Ga₃La₄Si₅ [Cm], same cell size and shape as Sc₄Ga₃Si₅ by r²SCAN → frequency of the lowest Γ-point optical mode (negative values denote imaginary frequencies) -59.27 cm^-1
2H-tungsten disulfide by MACE-MPA-0+D3(BJ) (machine-learned potential) → frequency of the lowest Γ-point optical mode (negative values denote imaginary frequencies) 21.86 cm^-1
Cd₃Se₇Zn₄ [R3m], +2% isotropic strain within the (0001) plane by PBEsol → frequency of the lowest Γ-point optical mode (negative values denote imaginary frequencies) 21.96 cm^-1
F (fluorine) [I4/m], at a pressure of 0.5 GPa by rVV10 → frequency of the lowest Γ-point optical mode (negative values denote imaginary frequencies) -73.85 cm^-1
BaIrLa₂ [R3m] by r²SCAN → frequency of the lowest Γ-point optical mode (negative values denote imaginary frequencies) 24.25 cm^-1
As₂BaCdSr [Cmc2₁], same cell size and shape as BaSrMgAs₂ by PBEsol → frequency of the lowest Γ-point optical mode (negative values denote imaginary frequencies) 61.05 cm^-1
PtTa [Cmcm] by LDA → frequency of the lowest Γ-point optical mode (negative values denote imaginary frequencies) 88.66 cm^-1
GaNbO₄ (gallium niobate) [F-43m] by PBEsol → frequency of the lowest Γ-point optical mode (negative values denote imaginary frequencies) 24.57 cm^-1, direction-averaged optical dielectric constant 2.443, n_avg (long-wavelength limit, mean over directions) 1.563, double refraction (ne − no) 0.000
InCuSn [F-43m] by PBEsol → frequency of the lowest Γ-point optical mode (negative values denote imaginary frequencies) 120.6 cm^-1, dimensionless electron–phonon coupling λel-ph 0.416, electron MFP at 300 K 13.35 nm
monoclinic wolframite-type copper tungstate, (010) plane strained biaxially by +3%, remaining dimensions unchanged by HSE06 (remark: not the ground state) → frequency of the lowest Γ-point optical mode (negative values denote imaginary frequencies) 68.90 cm^-1
Ba₂FeO₆Ti [Fm-3m] by PBEsol (remark: doubtful) → frequency of the lowest Γ-point optical mode (negative values denote imaginary frequencies) 140.6 cm^-1
Mg₃Se₅TeZn₃ [P3m1] by r²SCAN → frequency of the lowest Γ-point optical mode (negative values denote imaginary frequencies) 27.78 cm^-1
Ti2RuSi2 [Immm] by r²SCAN → frequency of the lowest Γ-point optical mode (negative values denote imaginary frequencies) 151.1 cm^-1
As₂Se₃ (arsenic triselenide) [P-3m1], (0001) plane strained biaxially by +2.4%, remaining dimensions unchanged by SevenNet-l3i5+D3(BJ) (machine-learned potential) → frequency of the lowest Γ-point optical mode (negative values denote imaginary frequencies) -29.89 cm^-1
MnCoNiTl [F-43m], on the lattice of MnCoNiSn by PBEsol → frequency of the lowest Γ-point optical mode (negative values denote imaginary frequencies) 185.3 cm^-1
HgS₄Te₂Zn₅ [R3] by PET-OMAD-S (machine-learned potential) → frequency of the lowest Γ-point optical mode (negative values denote imaginary frequencies) 40.69 cm^-1